First-principles data

- tetragonal Cs<sub>4</sub>RuO<sub>4</sub> (space group I4/m), (100)-oriented surface, 12.8 Å thick film: HISS (remark: not the ground state) largest atomic spin magnetic moment 1.230 μB
- Ba3Hf2MnO9 (space group P-3m1): PBEsol largest atomic spin magnetic moment 2.507 μB